DFT results

the aqueous cleavage of the Si-N bond of Si(NH2)3-NHSiH3 (a cluster model of silicon nitride) by water (helped by HF), 3 further explicit waters, etchant at 1 mol/L, associative path by ωB97M-V/SMD//B3LYP-D4 (remark: this method missed its lab check; in ωB97M-V/SMD it lies below a neighboring minimum, so is no barrier from that side) -> Gibbs free energy of TS2 (2 H transfers) relative to the separated reactants at 25 °C 15.3 kJ/mol
Si (elemental silicon), V(Si)-Se(Si) complex, M_tot = 1 μ_B at q = +1, M_tot = 2 μ_B at q = 0 by HISS (remark: the spin is unsure; the carrier changes its orbital on the way; such barriers missed their lab check, and real ones can be far lower) -> ΔE_b for e⁻ capture (Marcus), initial charge state +1 0.21 eV, hole capture barrier from Marcus theory (initial charge state 0) 0.25 eV
the gas-phase dissociative ionization e⁻ + CH2SH → H2CS⁺ + H + 2 e⁻, parent molecule: sulfanylmethyl radical by PBE0-D3(BJ)//ωB97X-D3(BJ) (remark: not checked against measurements) -> 0 K thermochemical limit for the reaction 11.20 eV
m-phase ZrO2 (P21/c) containing lanthanum at 6.25% and tantalum at 6.25% of all cations, epitaxially strained to the (001) plane of the polar phase at 0% biaxial strain, in its own lowest-energy orientation, single Zr28La2Ta2O64 SQS by r²SCAN+rVV10 -> volume per cation 35.28 Å3, σ_∥ (mean in-plane stress, tensile positive) -0.9 GPa